Simulation summary

| Crystal | Symmetry | System | measured | Method | Remark | Result |
|---|---|---|---|---|---|---|
| Cs2Hg3Se4 | Ibam | - | - | r2SCAN+rVV10 | - | net magnetic moment μ 0.00 μB per atom |
| Sb16Se21S3 | P-1 | - | - | r2SCAN+rVV10 | - | shear elastic modulus 14 GPa; modulus of elasticity in tension 35 GPa |
| LaIr2Si2 | I4/mmm | (001) surface | - | r2SCAN | - | surface energy per unit area 1.40 J/m² |
| Ta4CN | C2/m | (111) surface | - | r2SCAN | - | ΔE_ads of undissociated H2 at the r²SCAN level -0.37 eV |
| RuPdAl2 | P4/mmm | - | - | RPA on RPBE's orbitals, for r2SCAN's lowest face | - | surface energy in the random phase approximation 2.19 J/m² |
| RbKCO3 | C2/c | (001) face | - | r2SCAN | - | ionization energy 3.23 eV |
| Ag24CoP24S23 | P1 | - | - | r2SCAN | - | mean atomic volume 20.7 Å³ per atom |
| Sc2ON | R-3m | - | - | r2SCAN+rVV10 | - | net magnetic moment μ 0.00 μB per atom |
| Ca3Mg4In4 | Immm | - | - | r2SCAN | - | formation energy per atom -0.37 eV per atom |
| Mn3ZnC | Pm-3m | - | saturation moment per atom = 0.948 μB (perovskite, ferromagnetic, per Mn atom) | r2SCAN | the magnetic order is undecided | net magnetic moment μ 1.99 μB per atom |
| Sr3Ga2O6 | R-3m | (21-31) face | - | r2SCAN | may be polar | surface energy per unit area 0.98 J/m² |
| Ho2InSe | Cmcm | - | - | HSE06 | 4f levels left out | calculated E_gap 0.00 eV |
| Ag2SiS3 | Cmc21 | - | - | r2SCAN | - | optical dielectric constant calculated with r2SCAN 6.17 |
| Rb2Ag2ZrSe4 | C222 | - | - | r2SCAN+rVV10 | - | mass per unit volume 4.97 g/cm³; ΔE vs. competing phases 0 meV atom⁻¹; E_coh per atom 3.88 eV per atom |
| WC-type VN | P-6m2 | (11-20) surface | VN (Fm-3m): work function = 2.75 eV (thermionic emission) | PBEsol | - | workfunction 4.15 eV |
| Ca2Sn3O8 | R-3m | - | - | r2SCAN+rVV10 | - | mean atomic volume 13.8 Å³ per atom |
| Ag16MgZn7Si8Se32 | I-4 | (103) face | - | r2SCAN | - | surface energy per unit area 0.43 J/m² |
| Pu2Al3Ge | R-3m | - | - | r2SCAN | - | shear elastic modulus 62 GPa; modulus of elasticity in tension 149 GPa |
| Nb4Fe4Si7 | I4/mmm | (101) face | - | r2SCAN | - | surface energy per unit area 2.36 J/m² |
| YCu4Ge2 | P42/mnm | - | - | r2SCAN | - | net magnetic moment μ 0.00 μB per atom |
| Ti3Pd5 | P4/mmm | (001) face | - | PBEsol | - | surface energy per unit area 2.09 J/m² |
| La3CuGeS7 | P63 | - | - | r2SCAN | - | net magnetic moment μ 0.00 μB per atom |
| Sr3PbNiO6 | R-3c | (11-20) face | - | r2SCAN | - | surface energy per unit area 0.97 J/m² |
| SrAuO2 | C2/m | - | - | HSE06 | - | calculated smallest direct gap 2.92 eV |